DFT results

[DFT (r2SCAN)] amorphous InGaZnO_x (In/Ga/Zn molar ratio 1/3/2), O atom (bonded to 1 Ga and 2 Zn; 2.52 Å from the defect) at interstitial H (charge -1; as H on metal; nearest metals Zn at 1.6 Å, Ga at 1.8 Å, Zn at 2.8 Å, Zn at 2.9 Å and Ga at 2.9 Å) (remark: such values missed their lab check; a learned potential made the glass; usually not the lowest form at this charge): nuclear quadrupole coupling constant C_Q of ¹⁷O = 4.35 MHz, quadrupole asymmetry parameter η = 0.52